Within r²SCAN-L, In2NP (space group Pmc21) is found to have a cell volume per atom of 20.3 Å³/atom. Al2TlIn2Sb5 (space group Imm2) (external pressure of 3 GPa) was studied in rMS-RPBEl, where its cell volume per atom equals 31.7 Å³/atom. Within HSE12+SOC, Zn2Cd3Se2Te3 (space group Imm2) (under biaxial strain of +2% in the (010) plane) is found to have a cell volume per atom of 30.6 Å³/atom. ordered InSb0.5P0.5 (space group P-4m2) was studied in GGA-PBEsol, where its cell volume per atom equals 29.8 Å³/atom.